{"compound": "Zr2VAuN", "space_group": "P4/mmm, tetragonal", "method": "r2SCAN meta-GGA", "volume [Å³ per atom]": 16}
{"compound": "Ca2Au6Zn9", "space_group": "P6/mmm, hexagonal", "method": "r2SCAN meta-GGA", "volume [Å³ per atom]": 19}
{"compound": "CoCr2Se4", "space_group": "Fd-3m", "method": "r2SCAN meta-GGA", "volume [Å³ per atom]": 20}
{"compound": "Eu2TcH6", "space_group": "Fm-3m, cubic", "method": "r2SCAN meta-GGA", "volume [Å³ per atom]": 11}
{"compound": "Rb3LaNp2Te6", "space_group": "C2/m, monoclinic", "method": "r²SCAN+rVV10", "volume [Å³ per atom]": 39}
{"compound": "CuScOS", "space_group": "P4/nmm", "method": "r2SCAN meta-GGA", "volume [Å³ per atom]": 14}
{"compound": "Cs2Pu3S6", "space_group": "C2/m, monoclinic", "method": "r²SCAN+rVV10", "volume [Å³ per atom]": 32}
{"compound": "AuBe12", "space_group": "I4/mmm, tetragonal", "method": "r2SCAN meta-GGA", "volume [Å³ per atom]": 9}
{"compound": "Ba3FeSn2O9", "space_group": "P-3m1, trigonal", "method": "r²SCAN+U", "volume [Å³ per atom]": 14}
{"compound": "Ruddlesden–Popper Cs3Cd2Cl7", "method": "r²SCAN+rVV10", "volume [Å³ per atom]": 31}
{"compound": "Ca2PdAg3", "space_group": "Cm, monoclinic", "method": "r2SCAN meta-GGA", "volume [Å³ per atom]": 22}
{"compound": "V14MoAl", "space_group": "P4/mmm, tetragonal", "method": "r2SCAN meta-GGA", "volume [Å³ per atom]": 14}
{"compound": "Pt2CuSn", "space_group": "I4/mmm, tetragonal", "method": "r2SCAN meta-GGA", "volume [Å³ per atom]": 16}
{"compound": "K2Ti8O17", "space_group": "C2/m, monoclinic", "method": "r2SCAN meta-GGA", "volume [Å³ per atom]": 13}
{"compound": "K3NpV2S6", "space_group": "C2/m, monoclinic", "method": "r2SCAN meta-GGA", "volume [Å³ per atom]": 23}
{"compound": "MgV4O8", "space_group": "Pm", "method": "r²SCAN+U", "volume [Å³ per atom]": 11}